{"formula": "Pb3Si", "sg": "P-4m2, #115", "xc": "DFT (PBEsol)", "remark": "without LO-TO splitting", "top optical phonon [cm⁻¹]": 265}